Computed values

## Mn adatom on free-standing 1H-WSe2 monolayer with a W monovacancy, at its energetically most favourable site
r2SCAN+rVV10 results
height above the sheet's mid-plane: 0.00 Å
Bader charge of Mn: 0.93 e
Hirshfeld moment of Mn: 2.28 μB
net spin moment: 1 μB
shortest Mn-Se distance: 2.42 Å